First-principles data

[DFT-LDA] triclinic SiGe3O8 (P1, no. 1) (remark: doubtful: it includes the strain energy of another functional's geometry): energy of mixing ΔE_mix (reference states: GeO2 and SiO2, both in space group C2) = 8.715 meV/atom